Computed values

With r2SCAN meta-GGA, we obtain for YGa intermetallic [Pm-3m, #221] an avg. Bader charge (Y) of 1.44 e and an avg. Bader charge (Ga) of -1.44 e.

With r2SCAN meta-GGA, we obtain for gold tantalum sulfide (AuTaS2) [P-6m2, #187] a density of states at the Fermi energy including spin-orbit interaction of 0.10 per eV per atom.

With r2SCAN meta-GGA, we obtain for vanadium arsenide (VAs) [Cmcm, #63] an E_f of -0.5 eV atom⁻¹.

Calculations on NaAgZrTe3 [P21/m] with r²SCAN+rVV10 yield an avg. Bader charge (Na) of 0.86 e, an avg. Bader charge (Ag) of -0.01 e, an avg. Bader charge (Zr) of 1.80 e and an avg. Bader charge (Te) of -0.89 e.

Calculations on nickel copper zinc boride (Ni3Cu3Zn2B) [P-62m, #189] with r2SCAN meta-GGA yield an ω_p of 5.13 eV, an RMS Fermi velocity of 5.25 ×10⁵ m/s, a ρ_0λ product of 10.5 ×10⁻¹⁶ Ω m², a plasma frequency along the direction where it is lowest of 4.77 eV, a Drude plasma energy (maximum over directions) of 5.79 eV and a ρλ along the most favorable axis of 7.56 ×10⁻¹⁶ Ω m².

With r2SCAN meta-GGA, we obtain for Ca2ZnIn2 intermetallic [Amm2, #38] an elastic modulus c11 of 44.7 GPa, an elastic modulus c12 of 26.5 GPa, an elastic modulus c13 of 29.7 GPa, an elastic modulus c22 of 90.6 GPa, an elastic modulus c23 of 32.8 GPa and an elastic modulus c33 of 61.1 GPa.

Calculations on LaCu2In2 intermetallic [C2/m, #12] with r2SCAN meta-GGA (remark: metallic, and in good metals electrons carry most of the heat) yield a B/G of 3.37, a longitudinal sound velocity v_L of 3.69 km/s, a transverse wave speed c_T of 1.70 km/s, a Debye sound velocity v_D of 1.92 km/s, a Θ_D of 205 K and a minimal lattice thermal conductivity (k_min) of 0.51 W/(m K).

Calculations on barium vanadium sulfide (BaVS3) [Cc, #9] with r2SCAN meta-GGA yield a hole band mass in a direction inclined at 12° to [001] of 2.8 mₑ, a hole effective mass along b of 5.4 mₑ and a m_h at 12° to the (100) plane normal of 9.6 mₑ.

Calculations on Ta3SbS8 [P63mc] with r2SCAN meta-GGA yield an ω_p of 2.52 eV, an RMS Fermi velocity of 4.22 ×10⁵ m/s, a ρ_0λ product of 33.1 ×10⁻¹⁶ Ω m², a plasma frequency along the direction where it is lowest of 0.69 eV, a Drude plasma energy (maximum over directions) of 3.05 eV and a ρλ along the most favorable axis of 22.7 ×10⁻¹⁶ Ω m².

Calculations on lithium silver cerium chloride (LiAgCeCl6) [P-31c, #163] with r²SCAN+rVV10 shifted to the HSE06 gap yield an ordinary refractive index at 589 nm of 2.35 and a c-axis refractive index at 589 nm of 2.39.

With r2SCAN meta-GGA, we obtain for calcium aluminum nitride (Ca3Al2N4) [P212121, #19] an electron DOS effective mass of 0.39 mₑ, an effective density of states at the conduction band edge at room temperature of 6.1e+18 per cm³, a CB1–CB2 separation of 0.38 eV, an effective hole mass of 12 mₑ, a density of states effective mass of holes of 13 mₑ and a N_V (300 K) of 1.2e+21 per cm³.

With r²SCAN shifted to the HSE06 gap, we obtain for lithium bismuth oxide (Li4Bi2O5) [P-1, #2] a zero-frequency electronic refractive index of 2.10, an electronic dielectric constant of 4.43, a refractive index n (λ = 589 nm) of 2.20, a long-wavelength birefringence of 0.111, a birefringence at a wavelength of 589 nm of 0.132 and a ν_d of 16.

With HSE06 hybrid DFT, we obtain for IrTeSe2 [P1, #1] a calculated E_g (direct) of 1.32 eV, a calculated SOC-corrected band gap of 0.35 eV and a calculated E_g^dir (with SOC) of 1.24 eV.

Calculations on VRh6Ga5 intermetallic [Cmmm, #65] with r2SCAN meta-GGA yield an ω_p of 3.33 eV, an RMS Fermi velocity of 4.38 ×10⁵ m/s, a ρ_0λ product of 21.4 ×10⁻¹⁶ Ω m², a plasma frequency along the direction where it is lowest of 2.81 eV, a Drude plasma energy (maximum over directions) of 3.73 eV and a ρλ along the most favorable axis of 18.4 ×10⁻¹⁶ Ω m².

Calculations on cesium thallium silver chloride (CsTlAgCl4) [Cmcm, #63] with r²SCAN+rVV10 yield a calculated SOC-corrected band gap of 0.00 eV.

With r2SCAN meta-GGA, we obtain for Ni2RuPt3 intermetallic [Cmmm, #65] a density of states at the Fermi energy including spin-orbit interaction of 1.11 per eV per atom and an atomization energy per atom with SOC of 5.16 eV atom⁻¹.